Simulation summary

Fe$_{3}$TlTe$_{3}$ (iron thallium telluride) (space group No. 176) by TPSS → density of states within about 0.4 eV of the Fermi level 0.604 states/eV per atom, spin polarisation near the Fermi level 39.46 %, largest spin moment on one atom 2.128 μB
TiVO4 (space group Pnc2) by DFT (PBEsol) → density of states within about 0.4 eV of the Fermi level 0.423 states/eV per atom, spin polarisation near the Fermi level 90.80 %, largest spin moment on one atom 0.937 μB
TaNbN$_{2}$ (tantalum niobium nitride) (space group No. 174), -4.5% uniaxial strain along [0001] by DFT (PBEsol) → density of states within about 0.4 eV of the Fermi level 0.118 states/eV per atom
Rh-Co compound RhCo$_{3}$ (space group No. 187), at 20 GPa by DFT (PBE) → density of states within about 0.4 eV of the Fermi level 1.085 states/eV per atom, largest spin moment on one atom 1.610 μB